Simulation summary

compound	symmetry	system	functional	remark	conduction band minimum below the vacuum level [eV]	experiment
Ca4O3F2	C2/m	(110) surface, 12.6 Å film	DFT (r2SCAN)	-	1.24	-
MgHf₂O₅	Cmcm	(001) surface plane, 5.2 Å slab	optB88-vdW	-	2.11	-
YAl3O6	C2/c	(100) surface, 9.6 Å film	HSE12s	-	1.91	-
ZrSnSe₄	P2/c	two-dimensional structure, thickness of 2 layers	DFT (LDA)	-	5.80	-
pyrophyllite dehydroxylate (Al₂Si₄O₁₁)	-	two-dimensional structure, 1-layer slab	r²SCAN+rVV10	-	2.20	-
ordered GaTe₀.₅S₀.₅	-	two-dimensional structure	TM	doubtful	3.74	-
corundum-type In2O3	R-3c	(11-20) surface, 11.0 Å film	DFT (PBEsol)	-	6.05	In2O3 (Ia-3): electron affinity = 4.45 eV
Mn₂GeBr₆	C2/m	two-dimensional structure, thickness of 2 layers	rMS-RPBEl	-	3.57	-
BiAsSe₃	R3m	two-dimensional structure, thickness of 2 layers	hybrid DFT (HSE06)	-	4.93	-
In2AlNP2	Imm2	(010) surface, 9.8 Å film	DFT (LDA)	-	4.71	-
Ga2SSeTe	Cc	(010) surface, 13.7 Å film	DFT (r2SCAN)	-	4.40	-
O3-NiO₂	-	two-dimensional structure, thickness of 4 layers	DFT (LDA)	-	7.22	-
InGa3Se3S	-	sheet	vdW-DF3-opt1	-	4.44	-
HfSHBr	R3m	two-dimensional structure, thickness of 2 layers	r²SCAN+D3(BJ)	doubtful	5.70	-
CaAlSi	I41md	(100) surface, 4.2 Å film	hybrid DFT (HSE06)	doubtful	2.93	-
Ti3Se4	C2/m	(010) surface, 3.5 Å film	hybrid DFT (HSE06)	doubtful	4.51	-
Bi₃SbGa₂Te₉	Cm	two-dimensional structure, 1-layer slab	optB88-vdW	doubtful	4.74	-
RbKS	Pnma	(100) surface, 12.2 Å film	r²SCAN+D4+SOC	-	0.58	-
Ca4PbTe5	I4/mmm	(100) surface, 9.0 Å film	DFT (r2SCAN)	-	3.15	-
AgNbSe₃	Cmcm	(100) surface plane, 6.9 Å slab	DFT (r2SCAN)	-	5.10	-
CuF₃	-	two-dimensional structure	r²SCAN+D4	-	8.40	-
InAlAsSb	P3m1	(11-20) surface plane, 10.8 Å slab	SCAN	-	3.93	-
Cu₂HgGeSSe₃	Cm	(010) surface plane, 8.0 Å slab	DFT (LDA)	-	4.63	-
BiSbS₃	C2/m	two-dimensional structure, thickness of 2 layers	HSE06+D3	-	4.60	-